Calculated properties

r²SCAN run on silicon, Co in an interstitial position, charge +1, 2 unpaired electrons finished: distance between Co and its 4 nearest Si neighbours = 2.41 angstrom, stretching force constant between cobalt and each of its 4 nearest silicon atoms = 2.8 eV/Å², d(Co–Si) for the 5th–10th nearest Si atoms = 2.73 angstrom, radial spring constant between cobalt and the 5th to 10th closest silicon atoms = 0.9 eV/Å²